DFT results

Compound & Symmetry & Case & Functional & Result \\
\hline
Ti2FeNi9 & P4/mmm & - & LDA & DOS within ~0.4 eV of EF 0.644 states/eV per atom; DOS spin polarization near EF -22.31 %; largest atomic spin magnetic moment 2.875 μB \\
IrMn3Ni2Si6 & C2/m & - & GGA-PBEsol & DOS within ~0.4 eV of EF 0.478 states/eV per atom; GH 74.09 GPa; aggregate Young's modulus Y (VRH) 201.3 GPa; ν (Hill average) 0.358; polycrystalline longitudinal sound velocity 6.471 km s⁻¹; shear sound speed (polycrystalline) 3.041 km s⁻¹ \\
MoSe10Ta4 & Cm & - & rVV10 & DOS within ~0.4 eV of EF 0.509 states/eV per atom \\
Au2CoInPd & P3m1 & -1% uniaxial strain along [0001] & HSE & DOS within ~0.4 eV of EF 0.360 states/eV per atom; largest atomic spin magnetic moment 2.147 μB; strain-induced change in total energy 0.906 meV/atom; axial stress under uniaxial loading (tensile positive) -1.614 GPa \\
STe7V2W2 & P3m1 & - & LDA & DOS within ~0.4 eV of EF 0.464 states/eV per atom; DOS spin polarization near EF -5.18 %; largest atomic spin magnetic moment 0.700 μB \\
Se3Sn4Ta4Te & I4mm & +1% biaxial strain in the (001) plane & r²SCAN+D3(BJ) & DOS within ~0.4 eV of EF 0.387 states/eV per atom; strain-induced change in total energy 2.402 meV/atom; average in-plane stress (σxx + σyy)/2 (tensile > 0) 1.698 GPa \\
VTi2Si3C6 & P3m1 & -2% uniaxial strain along [11-20] & r²SCAN & DOS within ~0.4 eV of EF 0.271 states/eV per atom; strain-induced change in total energy 4.866 meV/atom; axial stress under uniaxial loading (tensile positive) -6.783 GPa \\
As3B5GaN3 & Cm & - & GGA-PBEsol & DOS within ~0.4 eV of EF 0.110 states/eV per atom \\